DFT results

## In2N7Sc5 (space group C2/m, No. 12)
PBEsol results
conduction-band effective mass: 0.38 m₀

## CdCuGaO3 (space group P3m1, No. 156), P = 12 GPa
r2SCAN+D4 results
remark: doubtful: the average over energy may be far from the value at the Fermi level itself, and can even change the other way
density of electronic states g(E) within roughly 0.2 eV on either side of the Fermi level: 0.669 states/eV per atom

## Ga2InScSe6 (space group P-3m1, No. 164)
revTPSS results
remark: doubtful: it includes the strain energy of another functional's geometry
ΔE_f: -0.74 eV per atom

## Mg4Ta2S9 (space group P-3c1)
MACE-MPA-0 (machine-learned potential) results
lowest optical-branch frequency at the BZ center (negative for an imaginary mode): 31.93 cm^-1